First-principles data

At the GGA-PBE level, a (010)-oriented surface of ferroelectric sodium nitrite (d_slab = 11.0 Å) shows an electron affinity (EA) of 4.3 eV. At the GGA-PBEsol level, a (001)-oriented surface of γ-lithium aluminum oxide (d_slab = 4.7 Å) shows an electron affinity (EA) of 2.6 eV. At the r²SCAN level, the (010) surface of Cu3AlIn2O6 (space group C2/m) (14.2 Å film) shows an electron affinity (EA) of 3.6 eV. At the GGA-PBE level, the (11-20) surface of Al4PAsSb2 (space group R3m) (6.3 Å film) shows an electron affinity (EA) of 4.9 eV. At the GGA-PBEsol level, a sheet of SnHf3Se2S6 shows an electron affinity (EA) of 6.2 eV. At the PBE+D3(BJ) level, a sheet of YLuCl6 (space group C2) (3 layers) shows an electron affinity (EA) of 3.4 eV. At the HSE level, a (010)-oriented surface of ZrO2 (zirconium dioxide) (space group No. 62) (d_slab = 6.0 Å) shows an electron affinity (EA) of 2.2 eV. Experiment gives ZrO2 (phase not stated) an electron affinity of 2.5 eV. At the GGA-PBE level, a neutral Se vacancy (site 1 of 5) in a sheet of Sn3SSe5 (27-atom cell) shows an electron affinity (EA) of 4.9 eV. According to HSE06@PBE, a (001)-oriented surface of sodium bismuth selenide (NaBiSe2) (space group No. 227) (d_slab = 6.0 Å) has an electron affinity (EA) of 3.0 eV. According to GGA-PBE, the (010) surface of LiCa4GaAs4 (space group Cm) (6.4 Å film) has an electron affinity (EA) of 3.2 eV. At the GGA-PBEsol level, a (100)-oriented surface of Li3PS4 (lithium thiophosphate) (space group No. 121) (d_slab = 8.3 Å) shows an electron affinity (EA) of 3.7 eV. According to HSE06@PBE, a sheet of 1T-HfSe2 (space group P-3m1) (2 layers) has an electron affinity (EA) of 4.7 eV. According to GGA-PBE, the (11-20) surface of wurtzite AlN (space group P63mc) (7.8 Å film) has an electron affinity (EA) of 3.0 eV. In the lab, AlN (P63mc) shows an electron affinity of 1.9 eV. At the r²SCAN level, a (001)-oriented surface of CdO (cadmium oxide) (space group No. 225) (d_slab = 14.1 Å) shows an electron affinity (EA) of 4.7 eV. According to GGA-PBEsol, the (001) surface of BeO (space group P42/mnm) (4.0 Å film) has an electron affinity (EA) of 2.0 eV. In experiments on BeO (P63mc), the electron affinity is 1.5 eV. At the GGA-PBE level, a sheet of Ga4TeS3 (remark: doubtful) shows an electron affinity (EA) of 4.2 eV. At the r²SCAN level, a (111)-oriented surface of cubic silver(I) oxide (d_slab = 10.9 Å) shows an electron affinity (EA) of 4.4 eV. At the GGA-PBEsol level, a (11-20) film of gallium aluminum antimonide (GaAl2Sb3) (approximately 9 Å thick, {110} in cubic notation, with phosphorus replacing the outermost antimony) shows an electron affinity (EA) of 4.4 eV. According to r2SCAN+D3(BJ)-ATM, a (010)-oriented surface of niobium vanadium oxide (NbVO5) (space group No. 8) (d_slab = 9.2 Å) has an electron affinity (EA) of 4.9 eV. At the HSE06@PBE level, the (10-10) surface of 2H-SiC (space group P63mc) (10.7 Å film, hydrogen-capped) shows an electron affinity (EA) of 1.8 eV. At the PBE+D3 level, a (0001)-oriented surface of corundum-type indium(III) oxide (d_slab = 7.4 Å) shows an electron affinity (EA) of 5.1 eV. Measurements on In2O3 (Ia-3) find an electron affinity of 4.5 eV. At the PBEsol+D3 level, a (111)-oriented surface of antifluorite lithium selenide (d_slab = 10.3 Å) shows an electron affinity (EA) of 1.0 eV. According to vdW-DF-cx, a (110)-oriented surface of BPC2 (space group No. 17) (d_slab = 5.7 Å) has an electron affinity (EA) of 4.6 eV. According to GGA-PBE, a sheet of MoSe2 (molybdenum diselenide) has an electron affinity (EA) of 3.9 eV. According to LDA, a (001)-oriented surface of AlAs (aluminum arsenide) (space group No. 205) (d_slab = 13.9 Å) has an electron affinity (EA) of 4.5 eV. In the lab, AlAs (F-43m) shows an electron affinity of 3.5 eV (approximate value). At the PBE0@PBE level, a (0001)-oriented surface of α-quartz silica (space group No. 152) (d_slab = 7.4 Å) shows an electron affinity (EA) of 4.0 eV. Experiment gives SiO2 (amorphous) an electron affinity of 0.9 eV (300 K, approximate). At the LDA level, a sheet of zirconium tin selenide (ZrSn2Se6) (space group No. 12) (2L) shows an electron affinity (EA) of 5.8 eV. At the HSE level, the (11-20) surface of B2NP (space group R3m) (7.3 Å film) shows an electron affinity (EA) of 4.4 eV. At the PBE0@PBE level, a sheet of SnGeSeTe (space group No. 26) (2L) (remark: doubtful) shows an electron affinity (EA) of 3.1 eV. At the HSE06@PBE level, a (11-20)-oriented surface of AlInPAs (space group No. 160) (d_slab = 4.1 Å) shows an electron affinity (EA) of 3.4 eV. At the GGA-PBEsol level, a (001)-oriented surface of sodium cadmium tin sulfide (Na2CdSnS4) (space group No. 121) (d_slab = 6.6 Å) shows an electron affinity (EA) of 5.8 eV. According to PBEsol+D3(BJ), a (11-20)-oriented surface of Ga2NAs (space group No. 156) (d_slab = 3.6 Å) has an electron affinity (EA) of 3.2 eV.